Simulation summary

C₇H₅FN₂S in #14 by r2SCAN+rVV10 -> mean net atomic charge of C from Bader analysis 0.27 e, mean net atomic charge of H from Bader analysis 0.24 e, mean net atomic charge of N from Bader analysis -1.31 e, mean net atomic charge of S from Bader analysis 0.19 e, mean net atomic charge of F from Bader analysis -0.69 e
Zr2IrCu in P21/m by DFT-r2SCAN -> mean net atomic charge of Zr from Bader analysis 1.59 e, mean net atomic charge of Ir from Bader analysis -2.21 e, mean net atomic charge of Cu from Bader analysis -0.96 e
Rh₉La₃GeB₂ in #164 by DFT-r2SCAN -> mean net atomic charge of La from Bader analysis 1.55 e, mean net atomic charge of Rh from Bader analysis -0.52 e, mean net atomic charge of Ge from Bader analysis 0.08 e, mean net atomic charge of B from Bader analysis -0.02 e
Be2Am2SiO7 in P-421m by DFT-r2SCAN -> mean net atomic charge of Be from Bader analysis 1.76 e, mean net atomic charge of Am from Bader analysis 2.14 e, mean net atomic charge of Si from Bader analysis 3.32 e, mean net atomic charge of O from Bader analysis -1.59 e
ordered Ba₀.₅Ca₀.₅Ge in #62 by DFT-r2SCAN -> mean net atomic charge of Ba from Bader analysis 1.18 e, mean net atomic charge of Ca from Bader analysis 1.29 e, mean net atomic charge of Ge from Bader analysis -1.23 e
Al₆NiLa₂Si₄ in #166 by DFT-r2SCAN -> mean net atomic charge of La from Bader analysis 1.44 e, mean net atomic charge of Ni from Bader analysis -3.50 e, mean net atomic charge of Al from Bader analysis 1.72 e, mean net atomic charge of Si from Bader analysis -2.42 e
Ga₃TlK₂F₁₂ in #166 by DFT-r2SCAN -> mean net atomic charge of K from Bader analysis 0.93 e, mean net atomic charge of Tl from Bader analysis 0.90 e, mean net atomic charge of Ga from Bader analysis 2.20 e, mean net atomic charge of F from Bader analysis -0.78 e
Ga₃FeLa₄O₁₂ in #2 by r2SCAN+U -> mean net atomic charge of La from Bader analysis 2.15 e, mean net atomic charge of Fe from Bader analysis 1.91 e, mean net atomic charge of Ga from Bader analysis 2.00 e, mean net atomic charge of O from Bader analysis -1.38 e
CaLa7Mn8O24 in Pm by r2SCAN+U -> mean net atomic charge of Ca from Bader analysis 1.63 e, mean net atomic charge of La from Bader analysis 2.15 e, mean net atomic charge of Mn from Bader analysis 1.82 e, mean net atomic charge of O from Bader analysis -1.30 e
ScLaO₃ in #140 by DFT-r2SCAN -> mean net atomic charge of La from Bader analysis 2.13 e, mean net atomic charge of Sc from Bader analysis 2.06 e, mean net atomic charge of O from Bader analysis -1.40 e
BiInZn in #216 by r2SCAN+rVV10 -> mean net atomic charge of Zn from Bader analysis 0.02 e, mean net atomic charge of In from Bader analysis 0.20 e, mean net atomic charge of Bi from Bader analysis -0.23 e
AlCu₁₄Mn in #38 by DFT-r2SCAN -> mean net atomic charge of Mn from Bader analysis 0.42 e, mean net atomic charge of Cu from Bader analysis -0.13 e, mean net atomic charge of Al from Bader analysis 1.45 e
Ag₂Mg₃Ca₂ in #12 by DFT-r2SCAN -> mean net atomic charge of Ca from Bader analysis 1.32 e, mean net atomic charge of Mg from Bader analysis 0.91 e, mean net atomic charge of Ag from Bader analysis -2.69 e
Fe₂Sc₅Te₂ in #63 by DFT-r2SCAN -> mean net atomic charge of Sc from Bader analysis 1.31 e, mean net atomic charge of Fe from Bader analysis -1.73 e, mean net atomic charge of Te from Bader analysis -1.55 e
BiSn4Te7 in P-3m1 by r2SCAN+rVV10 -> mean net atomic charge of Bi from Bader analysis 0.73 e, mean net atomic charge of Sn from Bader analysis 0.70 e, mean net atomic charge of Te from Bader analysis -0.51 e
In₂Ni₉Nb in #123 by DFT-r2SCAN -> mean net atomic charge of Nb from Bader analysis 1.28 e, mean net atomic charge of Ni from Bader analysis -0.26 e, mean net atomic charge of In from Bader analysis 0.54 e